{"compound": "the reaction Nb(CH3)3Cl2* + Si* → Nb(CH3)3Cl* + SiCl* on Si-terminated NbSi2(10-12) precovered with 13.7 Si per nm²", "system": "1.53 nm² cell", "method": "rev-vdW-DF2", "remark": "the layer has a lower arrangement that the search missed; the surface itself rearranges", "Nb-Cl distance in the transition state (breaking bond) [Å]": 3.27, "Cl-Si distance in the transition state (forming bond) [Å]": 2.44, "magnitude of the transition state's imaginary frequency (rigid slab) [cm-1]": 68, "net Bader charge on the adsorbate in the transition state [e]": -0.13, "zero-point correction to the forward barrier [eV]": 0.00}